Calculated properties

| formula | symmetry | functional | formation enthalpy [eV per atom] |
|---|---|---|---|
| LaGeAsO6 | P-6c2 | r2SCAN | -2.31 |
| Sr2CdH4F2 | I4/mmm | r2SCAN | -1.55 |